Computed values

[HSE06] wurtzite Al₀.₆₇Sc₀.₃₃N co-doped with Zn (2.08% of cation sites) and Hf (2.08% of cation sites), 0 GPa, Al₃₀Sc₁₆HfZnN₄₈ quasirandom supercell, single configuration, one polar domain (remark: not checked against measurements): elastic tensor component C11 = 309 GPa, elastic tensor component C12 = 150 GPa, elastic tensor component C13 = 134 GPa, elastic tensor component C33 = 200 GPa, elastic tensor component C44 = 103 GPa
[PBEsol] polar orthorhombic (Pca21) ZrO₂ with Ca on 3.12% of the cation sites and Ta on 6.25% of the cation sites, zero stress, single Zr₂₉Ta₂CaO₆₄ SQS, single domain, axis 1 ∥ long axis, axis 3 ∥ P (fluorite reference) (remark: not checked against measurements): elastic tensor component C11 = 356 GPa, elastic tensor component C22 = 367 GPa, elastic tensor component C33 = 355 GPa, elastic tensor component C23 = 123 GPa, elastic tensor component C13 = 109 GPa, elastic tensor component C12 = 142 GPa
[PBEsol] polar orthorhombic Hf₀.₅Zr₀.₅O₂ (space group Pca2_1) with 3.12% of the cations replaced by Ta and 1.56% of the anions replaced by N, zero stress, single Zr₁₆Hf₁₅TaO₆₃N SQS, single domain, axis 1 ∥ long axis, axis 3 ∥ P (fluorite reference) (remark: not checked against measurements): elastic tensor component C11 = 379 GPa, elastic tensor component C22 = 390 GPa, elastic tensor component C33 = 381 GPa, elastic tensor component C23 = 130 GPa, elastic tensor component C13 = 116 GPa, elastic tensor component C12 = 148 GPa
[LDA] Ga-substituted wurtzite Al₀.₇₅Sc₀.₂₅N (16.7% cation-site substitution), (0001) film, +3% epitaxial strain, one Al₂₈Sc₁₂Ga₈N₄₈ SQS supercell, single-domain state (remark: not checked against measurements): elastic tensor component C11 = 292 GPa, elastic tensor component C12 = 129 GPa, elastic tensor component C13 = 127 GPa, elastic tensor component C33 = 176 GPa, elastic tensor component C44 = 114 GPa
[r2SCAN+rVV10] B-substituted wurtzite Al₀.₆₇Sc₀.₃₃N (8.33% cation-site substitution), (0001) film, -2% epitaxial strain, one Al₂₈Sc₁₆B₄N₄₈ SQS supercell, single-domain state (remark: not checked against measurements): elastic tensor component C11 = 315 GPa, elastic tensor component C12 = 167 GPa, elastic tensor component C13 = 128 GPa, elastic tensor component C33 = 231 GPa, elastic tensor component C44 = 82 GPa
[r²SCAN] polar orthorhombic (Pca21) ZrO₂ with Sc on 9.38% of the cation sites and V on 9.38% of the cation sites, zero stress, single Zr₂₆Sc₃V₃O₆₄ SQS, single domain, axis 1 ∥ long axis, axis 3 ∥ P (fluorite reference) (remark: not checked against measurements): elastic tensor component C11 = 272 GPa, elastic tensor component C22 = 337 GPa, elastic tensor component C33 = 351 GPa, elastic tensor component C23 = 118 GPa, elastic tensor component C13 = 74 GPa, elastic tensor component C12 = 97 GPa
[r2SCAN+rVV10] wurtzite Al₀.₆₇Sc₀.₃₃N with substitutional Mg on 18.8% of cations, charge-compensated by N vacancies on 6.25% of the N sublattice, 0 GPa, Al₂₃Sc₁₆Mg₉N₄₅ quasirandom supercell, single configuration, one polar domain (remark: not checked against measurements): elastic tensor component C11 = 238 GPa, elastic tensor component C12 = 127 GPa, elastic tensor component C13 = 104 GPa, elastic tensor component C33 = 113 GPa, elastic tensor component C44 = 87 GPa
[LDA] polar orthorhombic (Pca21) Hf₀.₅Zr₀.₅O₂ with Ce on 6.25% of the cation sites, zero stress, single Hf₁₅Zr₁₅Ce₂O₆₄ SQS, single domain, axis 1 ∥ long axis, axis 3 ∥ P (fluorite reference) (remark: not checked against measurements): elastic tensor component C11 = 402 GPa, elastic tensor component C22 = 399 GPa, elastic tensor component C33 = 381 GPa, elastic tensor component C23 = 139 GPa, elastic tensor component C13 = 134 GPa, elastic tensor component C12 = 168 GPa